Simulation summary

Compound  Space group  experiment  Method  Bulk modulus [GPa]
zinc-blende gallium(III) arsenide  -  bulk modulus = 75.5 GPa (zincblende, 300 K)  PBE  63
In3P2Sb  P3m1  -  PBE+D3(BJ)  55
CdHg4Se5  Imm2  -  SevenNet-l3i5 (machine-learned potential)  44
Th2GaH4  I4/mcm  -  MACE-MPA-0 (machine-learned potential)  99
Al3Fe  Pm-3m  -  MACE-MPA-0 (machine-learned potential)  128
TaAl5  P6322  -  PBE  110
W3Re  P2/m  -  PET-MAD-S 1.6 (machine-learned potential)  243
MoSnS2Te2  Imm2  -  SevenNet-l3i5 (machine-learned potential)  16